First-principles data

When the complex formed by magnesium incorporated on the silicon sublattice and fluorine incorporated on the carbon sublattice in 4H-SiC (4H polytype, charge -1, Cs symmetry, atom: the defect's F, with 1 Si and 1 Mg as neighbours) is calculated with PBEsol at r2SCAN's lattice, the ωE (stiffest axis, all other atoms clamped) is 617 cm⁻¹.